| compound | symmetry | case | functional | remark | result |
|---|---|---|---|---|---|
| ordered ZnS₀.₅Se₀.₅ | No. 115 | under biaxial strain of -1.5% in the (100) plane | PBE0@PBE | - | computed lowest direct band-gap energy E_dir 3.486 eV |
| SrCaTi₂O₆ | No. 121 | - | MACE-MPA-0 (machine-learned potential) | - | volume per atom 11.9 Å³/atom |
| AgCuCr₂Se₄ | No. 8 | +3% biaxial (001) strain at constant perpendicular cell length | LDA | doubtful: the gap is so narrow that the bands may be crossed or inverted | computed bandgap energy 0.10 eV |
| SnGeSiN₄ | No. 6 | +3.6% shear deformation between [010] and [001] | HSE06@PBE | - | computed lowest direct band-gap energy E_dir 2.899 eV |